| formula | system | functional | remark | E(pre-reaction complex) − E(surface) − E(gas-phase reactant) [eV] | energy of the separated products relative to the separated reactants [eV] | net energy change for adsorption plus surface reaction, starting from separated reactants and excluding product desorption [eV] | ΔE_des (gaseous product) [eV] |
|---|---|---|---|---|---|---|---|
| β-phase Si3N4(0001) at coverages of 6.0 NH2 nm⁻² and 6.0 NH nm⁻² | reaction N-H* + Si(NCO)4 → N-Si(NCO)3* + HNCO (first ligand exchange), 1.50 nm² surface cell | rev-vdW-DF2//r2SCAN+rVV10 | not checked against measurements | -0.57 | -0.46 | -0.89 | 0.42 |